{"formula": "wurtzite AlN", "sg": "#186", "case": "vacancy on the aluminum sublattice adjacent to aluminum-site zinc, charge 0, spin 1, about Cs symmetry, nucleus: N with 2 Al at 1.85 Å and 1 Zn at 1.98 Å, 3.51 Å from the atom with the most spin", "xc": "r²SCAN on HSE06 geometries", "remark": "the ground state is unsure; may be spin-contaminated", "¹⁴N NQCC [MHz]": 6.03, "site spin magnetisation (Voronoi-cell integration) [electrons]": -0.727}
{"formula": "hexagonal GaN", "case": "gallium-site magnesium adjacent to gallium-site cadmium, charge -1, spin 1/2, about Cs symmetry, nucleus: N with 3 Ga at 1.90 to 1.93 Å and 1 Cd at 2.15 Å, 3.49 Å from the atom with the most spin, mean of 2 alike", "xc": "r²SCAN on HSE06 geometries", "¹⁴N NQCC [MHz]": -0.64, "site spin magnetisation (Voronoi-cell integration) [electrons]": 0.068}